Computed values

compound	space group	theory	remark	theoretical DD-RSH-CAM direct–fundamental gap difference E_g,dir − E_g [eV]
CsAgHfSe2S	P21/m	DD-RSH-CAM with spin-orbit coupling	-	0.07
Ga₂ZnGeP₄	I4̄2m, #121	DD-RSH-CAM with spin-orbit coupling	-	0.06
Al₃Be₃Dy₄As₉	P3̄m1, #164	DD-RSH-CAM	4f levels left out	0.02
perovskite-type TiAgO₂F	-	DD-RSH-CAM with spin-orbit coupling	-	0.00
luzonite-type Ga₃InP₄	-	DD-RSH-CAM with spin-orbit coupling	-	0.00
BiAlB₂O₆	C2, #5	DD-RSH-CAM with spin-orbit coupling	-	0.33
AgLiNa₂O₂	Ibam, #72	DD-RSH-CAM with spin-orbit coupling	-	0.15
YPaO4	I41/amd	DD-RSH-CAM with spin-orbit coupling	-	0.25
RbAs₄O₆BF₄	F4̄3m, #216	DD-RSH-CAM with spin-orbit coupling	-	0.15
AlV₂O₇H	Cmmm, #65	DD-RSH-CAM	-	0.00
perfluoroethylene	P2₁/c, #14	DD-RSH-CAM	-	0.00
GeSeS	P2₁/c, #14	DD-RSH-CAM with spin-orbit coupling	-	0.00
Mg₁₈GeSe₆S₁₃	R3̄, #148	DD-RSH-CAM with spin-orbit coupling	-	0.41
orthorhombic divanadium pentoxide	Pmmn, #59	DD-RSH-CAM	-	0.34
BiLiS₂	C2/c, #15	DD-RSH-CAM with spin-orbit coupling	-	0.15
Al₂Ir₄Ta₃Sb₃	Fmm2, #42	DD-RSH-CAM with spin-orbit coupling	-	0.06